Simulation summary

Calculations on GdZnTl (P6<sub>3</sub>/mmc) with PBE yield a highest spin magnetic moment among all atomic sites of 7.067 Bohr magnetons.